Crystal & Space group & Case & Method & Remark & Result \\
\hline
O vacancy near the interface of Hf0.5Zr0.5O2/SiO2 on Si(001) & - & 2.8 Å into the amorphous Hf0.5Zr0.5O2 from interface 3, the second interface of SiO2 with Hf0.5Zr0.5O2, at a site bonded to 1 Hf + 3 Zr & HISS & one site in one model; the defect moves or rebonds away from this site; a lower structure may be missing; the same calculation in HSE06 missed its lab check & transition level above valence band of Si (+2/0) 0.87 eV \\
H2S adsorbed on dehydrated a-SiO2 with strained, exposed Si sites and a free OH density of 1.4 nm⁻² & - & adsorbed without dissociation, 0.69/nm² & r2SCAN+rVV10 & this method missed its lab check; one small patch, and a learned potential made the glass; the surface is metastable, as it has a lower form & adsorption energy (negative if bound) -0.50 eV \\
isolated neutral Br–Ta atom pair & - & b = 0 trajectory on the lowest electronic state found, as a function of relative translational energy & scalar-relativistic MP2 & not checked against measurements; lacks spin-orbit coupling, which matters here; less sure, as one determinant describes the pair poorly & distance of closest approach (at 1 eV) 1.847 Å; distance of closest approach (at 3 eV) 1.779 Å; distance of closest approach (at 10 eV) 1.629 Å \\
Ru(0001), with a full layer of H in fcc hollows & - & surface Ru atom (bonded to 2 H and 9 Ru, and to F of the adsorbate; level with the adsorbate-free surface's top heavy atom; one of 3 alike) beside reacted XeF2 (split into Xe (with no bond to the surface), F (on Ru) and HF (with H from the slab, with no bond to the surface)), coverage 0.99 per nm² & r2SCAN+rVV10 & other products may be lower & shortest bond length Ru-H 1.90 Å; longest bond length Ru-H 1.91 Å; shortest bond length Ru-Ru 2.60 Å; longest bond length Ru-Ru 2.74 Å; bond length Ru-F (to the adsorbate) 2.23 Å \\
unsupported 8-cation-layer (011) slab cleaved from ferroelectric o-HfO2 (Pca21) & - & polar axis ∥ c, biaxial strain ε = +3%, uncapped, P+ and P− faces as in the as-cut film & one-shot HSE06 on r2SCAN+rVV10 orbitals and geometries & not checked against measurements; the film left that phase as it relaxed, and what it became depends on the search; the k-mesh can miss a band edge & ionisation energy (polarization's positive face) 7.05 eV; ionisation energy (polarization's negative face) 7.05 eV; electron affinity (polarization's positive face) 1.47 eV; electron affinity (polarization's negative face) 1.47 eV; calculated band gap (counting any surface states) 5.58 eV \\
polar orthorhombic (Pca21) ZrO2 with Mg on 3.12% of the cation sites and W on 3.12% of the cation sites & - & zero stress, single Zr30MgWO64 SQS, single domain, axis 1 ∥ long axis, axis 3 ∥ P (fluorite reference) & r2SCAN+rVV10 & not checked against measurements & elastic constant C11 347 GPa; elastic constant C22 375 GPa; elastic constant C33 366 GPa; elastic constant C23 120 GPa; elastic constant C13 98 GPa; elastic constant C12 133 GPa \\
underdense amorphous InGaZnO4 of density 5.24 g/cm³ & - & O atom (bonded to 2 In and 1 Ga; 3.81 Å from the defect) at an O vacancy holding one H (charge +1; as H on metal; the missing O was bonded to 1 In, 1 Ga and 1 Zn; nearest metals In at 2.1 Å, Zn at 2.4 Å, Ga at 3.3 Å, In at 3.5 Å and Zn at 3.7 Å) & LAK on r2SCAN geometries & such values missed their lab check; a learned potential made the glass; includes a lasting rearrangement of the glass & quadrupole coupling C_Q of ¹⁷O 4.14 MHz \\
cubic Li2Ca & Fd-3m, no. 227 & structure optimized with r2SCAN & LAK + Boltzmann transport with a constant mean free path & the same calculation in r2SCAN missed its lab check & ordinary weak-field Hall coefficient at 295 K (negative if electron-like) -1.38 ×10⁻¹⁰ m³/C \\
amorphous ternary oxide containing indium and gallium in a mole ratio of 1 to 5 & - & Ga atom (bonded to 4 O at 1.83 to 1.97 Å), no defects, quench #2 & HSE06 on r2SCAN geometries & such values missed their lab check; a learned potential made the glass & quadrupole coupling C_Q of ⁷¹Ga 19.3 MHz \\
diamond-cubic Ge & Fd-3m & vacancy of Ge next to interstitial F, net spin 2 μB at charge -1 and 1 μB at charge -2 & HISS & the spin is unsure; one vibration describes it poorly; such values missed their lab check & Huang Rhys factor (charge -1, from the geometry of charge -2) 17; effective phonon energy (charge -1, along the -1/-2 configuration coordinate) 9 meV; Huang Rhys factor (charge -2, from the geometry of charge -1) 14; effective phonon energy (charge -2, along the -1/-2 configuration coordinate) 11 meV; emission width at 0 K (hole capture at charge -2) 0.06 eV \\
tellurantimony (antimony tritelluride) & - & F_i defect, under the most favourable growth conditions for the dopant, Δμ_F = -3.24 eV relative to the elemental phase & r2SCAN+rVV10 with HSE06 band edges & an unsure finite-size correction; a lower state may be missing; not checked against measurements & formation energy with Fermi level at valence band top (charge +1) 1.25 eV; formation energy with Fermi level at valence band top (charge -1) 0.94 eV; formation energy with Fermi level in mid gap 0.72 eV \\
*N2H4 → *NH2NH + *H over Rh(211) & - & - & rev-vdW-DF2 & not checked against measurements & reaction energy (each species adsorbed separately) -0.37 eV \\
second intermediate in the aqueous cleavage of the Si-O bond of Si(OH)3-OSiH3 (a cluster model of SiO2) by water & - & 6 further explicit waters, in pure water, associative path; at this point: adduct & ωB97M-V/SMD//B3LYP-D4 & - & Si-O Wiberg bond order (bond to the leaving group) 0.33; intrinsic atomic orbital charge on the central Si 1.88 e; intrinsic atomic orbital charge on the leaving O -0.85 e \\
amorphous multicomponent oxide with In, Ga and Zn cations in a mole ratio of 2:1:1 & - & Zn atom (bonded to 4 O at 1.87 to 2.04 Å), no defects, quench #6 & DFT-r2SCAN & such values missed their lab check; a learned potential made the glass; the sign means little, as η is near 1 & quadrupole coupling C_Q of ⁶⁷Zn 17.8 MHz; field-gradient asymmetry η 0.97 \\
splitting of the Si–N linkage of Si(NHSiH3)2(OH)-NHSiH3 (a molecular model of silicon nitride) by a pair of HF molecules in aqueous media & - & explicit solvation by 3 extra waters, 1 molar etchant in preassociated form, associative channel & r2SCAN-D4/SMD//B3LYP-D4 & this method missed its lab check & Gibbs energy of the reactant complex relative to the separated reactants (25 °C) 13.3 kJ/mol; Gibbs energy of the first transition state relative to the separated reactants (Si-F forms and H transfer, 25 °C) 40.6 kJ/mol; Gibbs energy of the intermediate relative to the separated reactants (adduct, 25 °C) -6.9 kJ/mol; Gibbs energy of the second transition state relative to the separated reactants (Si-N breaks, 25 °C) -4.7 kJ/mol; Gibbs energy of the product complex relative to the separated reactants (25 °C) -53.5 kJ/mol \\
gaseous TiOF2 & - & name: difluorooxotitanium & r2SCAN-D4//ωB97X-D3(BJ) & not checked against measurements & vertical ionization energy 12.06 eV; adiabatic ionization energy 11.22 eV; vertical electron affinity 1.56 eV; adiabatic electron affinity 1.82 eV; anion vertical detachment energy 2.09 eV \\